crystal & system & method & remark & shortest Ni-Al distance [Å] & shortest Ni-Cu distance [Å] & expansion normal to the boundary, relative to the clean one [Å] \\
\hline
Ni substituting for Al at the Σ5 (310)[001] symmetric tilt grain boundary in θ-CuAl2 & 2.2 solute atoms per nm² & r2SCAN & may include another fault beside the boundary & 2.31 & 2.54 & -0.25 \\